First-principles data

tetragonal Hf2GaSb3 in P-4m2 by a learned potential, quasi-harmonic to first order, on a structure that the potential relaxed and DFT didn't → αc (300 K, MLIP) 7.2 10⁻⁶/K